Calculated properties

crystal & symmetry & system & measured & functional & result \\
\hline
C$_{7}$HN & Pnma & - & - & r²SCAN & density 1.88 g/cm3; energy relative to competing phases 117 meV atom⁻¹; cohesive energy of the solid 6.65 eV atom⁻¹ \\
O5 Sc2 Sn1 & P2$_{1}$/c & NSP calculation & - & r²SCAN+rVV10 & density 5.04 g/cm3; cohesive energy of the solid 6.37 eV atom⁻¹ \\
F8 Ge1 Pt1 & C2/c & NSP calculation & - & r²SCAN+rVV10 & density 5.87 g/cm3; cohesive energy of the solid 3.73 eV atom⁻¹ \\
Ag3 O3 Sc1 & P$\bar{1}$ & - & - & r²SCAN & density 6.73 g/cm3 \\
Ge1 O1 & C2/m & NSP calculation & - & r²SCAN+rVV10 & density 4.64 g/cm3; cohesive energy of the solid 4.66 eV atom⁻¹ \\
Sn3MoO6 & P6322 & - & - & r²SCAN+rVV10 & density 5.56 g/cm3; energy relative to competing phases 168 meV atom⁻¹; cohesive energy of the solid 5.00 eV atom⁻¹ \\
Al4 Fe1 Mn1 & P4/mmm & NSP calculation & - & r²SCAN & density 4.77 g/cm3; cohesive energy of the solid 3.87 eV atom⁻¹; total density of states (TDOS) at E$_{F}$ 1.206 per eV per atom \\
zinc-blende SrO & - & - & SrO (Fm-3m): cohesive energy 5.205 eV per atom; SrO (cubic, Fm-3m): density 5.05 g/cm³ & r²SCAN+rVV10 & density 3.99 g/cm3; energy relative to competing phases 243 meV atom⁻¹; cohesive energy of the solid 5.20 eV atom⁻¹ \\
Mn1 Nb2 S6 Ta1 & P6$_{3}$22 & - & - & r²SCAN+rVV10 & density 5.64 g/cm3; energy relative to competing phases 0 meV atom⁻¹; cohesive energy of the solid 5.71 eV atom⁻¹; total density of states (TDOS) at E$_{F}$ 0.31 per eV per atom \\
N1 P1 Te1 & P1 & - & - & r²SCAN+rVV10 & density 4.44 g/cm3; energy relative to competing phases 93 meV atom⁻¹; cohesive energy of the solid 3.77 eV atom⁻¹ \\
YCu3O6 & P-1 & - & - & r²SCAN & density 5.53 g/cm3; energy relative to competing phases 75 meV atom⁻¹; cohesive energy of the solid 4.71 eV atom⁻¹ \\
C1 Cr1 Fe2 Nb3 & Fd$\bar{3}$m & - & - & r²SCAN & density 7.95 g/cm3; energy relative to competing phases 61 meV atom⁻¹; cohesive energy of the solid 5.88 eV atom⁻¹; total density of states (TDOS) at E$_{F}$ 0.49 per eV per atom \\
Ca1 Cl6 Gd4 K1 O5 Y1 & P3 & - & - & r²SCAN & density 4.25 g/cm3; energy relative to competing phases 36 meV atom⁻¹; cohesive energy of the solid 5.59 eV atom⁻¹ \\
In2 O5 Sn2 & P2/c & - & - & r²SCAN+rVV10 & density 6.44 g/cm3; energy relative to competing phases 87 meV atom⁻¹; cohesive energy of the solid 4.57 eV atom⁻¹ \\
Ga3 P4 & Cm & - & - & r²SCAN+rVV10 & density 3.94 g/cm3; energy relative to competing phases 27 meV atom⁻¹; cohesive energy of the solid 3.74 eV atom⁻¹ \\
C1 Pd1 & P3 & - & - & r²SCAN+rVV10 & density 8.15 g/cm3; energy relative to competing phases 65 meV atom⁻¹; cohesive energy of the solid 6.01 eV atom⁻¹; total density of states (TDOS) at E$_{F}$ 0.65 per eV per atom \\
Al3 Fe2 Si1 & Fd$\bar{3}$m & - & - & r²SCAN & density 4.75 g/cm3; energy relative to competing phases 8 meV atom⁻¹; cohesive energy of the solid 4.38 eV atom⁻¹; total density of states (TDOS) at E$_{F}$ 0.32 per eV per atom \\
Ga1 Ge2 Mg1 Mn2 & P4mm & - & - & r²SCAN & density 5.69 g/cm3; energy relative to competing phases 61 meV atom⁻¹; cohesive energy of the solid 3.30 eV atom⁻¹; total density of states (TDOS) at E$_{F}$ 0.34 per eV per atom \\
Mg3 N5 P1 Si1 & P2$_{1}$/c & - & - & r²SCAN+rVV10 & density 3.14 g/cm3; energy relative to competing phases 15 meV atom⁻¹; cohesive energy of the solid 5.04 eV atom⁻¹ \\
As3 Co2 Ta1 & P6$_{3}$/mmc & - & - & r²SCAN+rVV10 & density 9.88 g/cm3; energy relative to competing phases 67 meV atom⁻¹; cohesive energy of the solid 4.91 eV atom⁻¹; total density of states (TDOS) at E$_{F}$ 0.51 per eV per atom \\
Ag1 Bi1 Cd1 Sn1 Sr2 & P3m1 & - & - & r²SCAN & density 6.72 g/cm3; energy relative to competing phases 33 meV atom⁻¹; cohesive energy of the solid 2.82 eV atom⁻¹; total density of states (TDOS) at E$_{F}$ 0.10 per eV per atom \\
Li2 O6 Tc1 W1 & R3 & - & - & r²SCAN+U & density 6.44 g/cm3; energy relative to competing phases 34 meV atom⁻¹ \\
Co1 Ga2 Mn1 & P4/mmm & - & - & r²SCAN & density 8.22 g/cm3; energy relative to competing phases 49 meV atom⁻¹; cohesive energy of the solid 3.59 eV atom⁻¹; total density of states (TDOS) at E$_{F}$ 0.40 per eV per atom \\
Ca2 Mg1 O3 & P$\bar{3}$m1 & - & - & r²SCAN & density 3.45 g/cm3; energy relative to competing phases 80 meV atom⁻¹; cohesive energy of the solid 5.46 eV atom⁻¹ \\
N1 O4 Zr1 & P2$_{1}$/m & - & - & r²SCAN+rVV10 & density 3.87 g/cm3; energy relative to competing phases 127 meV atom⁻¹; cohesive energy of the solid 5.59 eV atom⁻¹ \\
H1 O2 V1 & Pna2$_{1}$ & - & H1 O2 V1 (montroseite, Pnma): density 4 g/cm³ & r²SCAN & density 4.24 g/cm3; energy relative to competing phases 8 meV atom⁻¹; total density of states (TDOS) at E$_{F}$ 0.03 per eV per atom \\
K2 Nb3 O11 Sb1 & R$\bar{3}$c & - & - & r²SCAN & density 5.18 g/cm3; energy relative to competing phases -22 meV atom⁻¹; cohesive energy of the solid 5.79 eV atom⁻¹ \\
Na2 O2 S1 Ti1 & Cmcm & - & - & r²SCAN+rVV10 & density 2.66 g/cm3; energy relative to competing phases 79 meV atom⁻¹; cohesive energy of the solid 4.92 eV atom⁻¹ \\
Cu3 Ge1 O9 Si2 & P2$_{1}$/m & - & - & r²SCAN+U & density 4.36 g/cm3; energy relative to competing phases 30 meV atom⁻¹ \\
Ge1 In2 Se2 & Pnma & - & - & r²SCAN+rVV10 & density 5.33 g/cm3; energy relative to competing phases 40 meV atom⁻¹; cohesive energy of the solid 3.43 eV atom⁻¹ \\
Ge3WN6 & P21/m & - & - & r²SCAN & density 6.70 g/cm3; energy relative to competing phases 86 meV atom⁻¹; cohesive energy of the solid 5.00 eV atom⁻¹ \\
Al4 Be1 Rh5 & P4/mmm & - & - & r²SCAN & density 8.27 g/cm3; energy relative to competing phases 3 meV atom⁻¹; cohesive energy of the solid 5.62 eV atom⁻¹; total density of states (TDOS) at E$_{F}$ 0.17 per eV per atom \\